Simulation summary

Q: What does vdW-DF2 give for a (11-20)-oriented surface of rhombohedral BaLa<sub>2</sub>Co in R-3m (8.1 Å slab)?
A: The work function is 2.98 eV.

Q: What does r²SCAN-L give for V<sub>Si</sub> (q = 0) in tetragonal TaSiC<sub>2</sub> in P-4m2 (calculated in a cell of 32 atoms)?
A: The density of states within about 0.4 eV of the Fermi level is 0.318 states/eV per atom.

Task: estimate the DFT (r2SCAN) result for Cr<sub>W</sub> in hexagonal WRh<sub>3</sub> in P6<sub>3</sub>/mmc (1 out of 6).
Answer: density of states within about 0.4 eV of the Fermi level 0.763 states/eV per atom, spin polarisation near the Fermi level 14.54 %, net spin moment of the cell 2.063 μB and largest spin moment on one atom 2.901 μB

Task: estimate the hybrid DFT (HSE06) result for Ti<sub>i</sub> (q = 0) in hexagonal Ti<sub>6</sub>CuAl in P-6m2 (24-atom supercell, referenced to the pure elements) (remark: doubtful: it includes the strain energy of another functional's geometry).
Answer: formation energy 2.15 eV

Q: What does r²SCAN+D3(BJ)+SOC give for a sheet of Bi2Sb2S3Te3 in Pm (2 layers)?
A: The theoretical band gap is 0.20 eV.

Task: estimate the DFT (PBEsol) result for tetragonal TiRh<sub>2</sub>Al<sub>3</sub> in P4/mmm (remark: without LO-TO splitting).
Answer: highest zone-center phonon frequency 397 cm-1

Task: estimate the DFT (PBEsol) result for a (110)-oriented surface of tetragonal La<sub>4</sub>Sc in I4/mmm (10.2 Å slab).
Answer: density of states within about 0.2 eV of the Fermi level 1.872 states/eV per atom

Q: What does HSE12s+SOC give for the (110) surface of Ir2InGa in P4/mmm (6.3 Å film)?
A: The work function is 4.66 eV.

Q: What does TM give for V<sub>Ta</sub> (q = 0) (site 2 of 3) in tetragonal Ta<sub>3</sub>Mo in I4/mmm (calculated in a cell of 32 atoms)?
A: The density of states within about 0.4 eV of the Fermi level is 1.102 states/eV per atom.

Q: What does hybrid DFT (HSE06) give for ErCu2Si2 in I4/mmm?
A: The theoretical band gap is 0.00 eV.

Task: estimate the DFT (r2SCAN) result for Ag<sub>Pt</sub> in tetragonal PtPdCuSn in I-4m2 (1 out of 8).
Answer: substitution energy 1.24 eV

Q: What does r²SCAN-L give for triclinic ordered RbAl<sub>0.5</sub>Ga<sub>0.5</sub>Se<sub>1.5</sub>S<sub>0.5</sub> in P1?
A: The formation energy is -1.21 eV/atom.

Q: What does DFT (PBEsol) give for Pd<sub>Ni</sub> in ilmenite NiTiO<sub>3</sub> (1 out of 8) (remark: not the ground state)?
A: The net spin moment of the cell is 12 μB and the largest spin moment on one atom is 1.511 μB.

Task: estimate the hybrid DFT (HSE06) result for monoclinic FeCoAu<sub>4</sub> in Pm.
Answer: theoretical band gap 0.00 eV

Task: estimate the DFT (r2SCAN) result for Cu substituting for Pt in Mg5YPt in Cmcm (1 in 6).
Answer: density of states within about 0.4 eV of the Fermi level 0.454 states/eV per atom

Q: What does DFT (PBEsol) give for RaSrCdSb2 in Cmc21?
A: The theoretical band gap is 0.41 eV.

Q: What does DFT (PBEsol) give for O<sub>i</sub> (q = 0) in double perovskite LiLa<sub>2</sub>RuO<sub>6</sub> (calculated in a cell of 40 atoms) (remark: not the ground state)?
A: The theoretical widest gap near the Fermi level is 0.260 eV and the theoretical gap between filled and empty levels is 0.260 eV.

Task: estimate the optB88-vdW result for V<sub>Rb</sub> (q = 0) in monoclinic Rb<sub>2</sub>CN<sub>2</sub> in C2/m (calculated in a cell of 35 atoms).
Answer: theoretical widest gap near the Fermi level 2.968 eV and theoretical gap between filled and empty levels 0.000 eV

Q: What does DFT (r2SCAN) give for V<sub>Al</sub> (q = 0) (site 1 of 4) in tetragonal TiAg<sub>2</sub>Al<sub>9</sub> in P4/mmm (calculated in a cell of 48 atoms)?
A: The mean outward shift of the defect site's first shell of neighbours is -0.084 Å and the largest shift of a host atom is 0.626 Å.

Q: What does PET-OMat-S (machine-learned potential) give for Ti4CoZn3 in P4/mmm?
A: The elastic constant C44 is 45.25 GPa, the Poisson's ratio (Hill average) is 0.375, the longitudinal speed of sound in a polycrystal is 5.135 km/s, the transverse speed of sound in a polycrystal is 2.299 km/s and the elastic Debye temperature is 313.3 K.

Q: What does PBEsol+DMFT give for Mn<sub>Fe</sub> in cubic Ba<sub>2</sub>FeTaO<sub>6</sub> in Fm-3m (1 out of 4) (remark: not the ground state)?
A: The largest lasting moment of a d shell in the paramagnet is 4.721 μB and the largest instantaneous moment of a d shell is 4.747 μB.

Task: estimate the hybrid DFT (HSE06) result for the (11-20) surface of CoAg in P3m1 (4.0 Å film) (remark: doubtful: the cells may be in different spin or electronic states, so their differences needn't come from the stated change).
Answer: net magnetic moment 1.06 μB/atom

Task: estimate the PET-OMat-S (machine-learned potential) result for Hf2PtPb in P4/mmm.
Answer: elastic Debye temperature 158.5 K

Q: What does DFT (r2SCAN) give for tetragonal Sr<sub>4</sub>Bi<sub>2</sub>O in I4mm?
A: The lattice constant a is 5.022 Å, the lattice constant c is 17.68 Å, the density is 5.843 g/cm³, the mean distance to the nearest neighbour is 2.906 Å and the shortest distance between two atoms is 2.518 Å.

Q: What does DFT (PBEsol) give for the (10-10) surface of Hf6PtTe2 in P-62m (19.8 Å film)?
A: The work function is 3.87 eV.

Task: estimate the r²SCAN+D3(BJ) result for an atomically thin sheet of monoclinic TaWS<sub>2</sub>Se<sub>2</sub> in Cm (3-layer).
Answer: cleavage energy 0.55 J/m2

Q: What does SevenNet-0 (machine-learned potential) give for Pd<sub>Cu</sub> in tetragonal Ni<sub>2</sub>CuZn<sub>5</sub> in I4/mmm (1 out of 4)?
A: The substitution energy is -0.83 eV.

Q: What does r²SCAN+rVV10 give for an atomically thin sheet of trigonal HfMo<sub>2</sub>O<sub>8</sub> in P-3m1 (1L)?
A: The ionization energy is 9.19 eV.

Q: What does HISS give for P<sub>N</sub> (6-fold site) in wurtsalt ZnZrN<sub>2</sub> (1 out of 18)?
A: The theoretical widest gap near the Fermi level is 3.279 eV and the theoretical gap between filled and empty levels is 3.279 eV.

Task: estimate the PBEsol+DMFT result for cubic Fe<sub>13</sub>Ge<sub>3</sub> in Pm-3m.
Answer: largest lasting moment of a d shell in the paramagnet 2.417 μB and largest instantaneous moment of a d shell 2.649 μB

Q: What does DFT (PBEsol) give for orthorhombic Cu<sub>2</sub>SnS<sub>2</sub>Se in Cmc2<sub>1</sub>?
A: The shear modulus (Hill average) is 25.82 GPa, the Young's modulus (Hill average) is 69.32 GPa, the Poisson's ratio (Hill average) is 0.343, the longitudinal speed of sound in a polycrystal is 4.535 km/s, the transverse speed of sound in a polycrystal is 2.219 km/s and the elastic Debye temperature is 271.0 K.

Task: estimate the hybrid DFT (HSE06) result for V<sub>Nb</sub> (q = 0) in hexagonal Nb<sub>2</sub>CuZn<sub>3</sub> in P6<sub>3</sub>/mmc (calculated in a cell of 36 atoms).
Answer: density of states within about 0.4 eV of the Fermi level 0.477 states/eV per atom